Simulation summary

We ran r²SCAN on a-Mo<sub>0.6</sub>W<sub>0.4</sub> (remark: a learned potential made the glass; some cells are partly ordered; not converged) and found that its thermoelectric power (TEP) at 300 K is 2.2 μV/K.